Simulation summary

formula	symmetry	theory	remark	highest zone-center phonon [cm-1]
Mn3Ir	No. 194	DFT (r2SCAN)	without LO-TO splitting	308